DFT results

r²SCAN+rVV10 predicts that Sr/GaS monolayer with one upper-face S monovacancy (one Sr atom, no substrate) (transition state for permeation through the layer) has an energy penalty for distorting the sheet of 5.13 eV.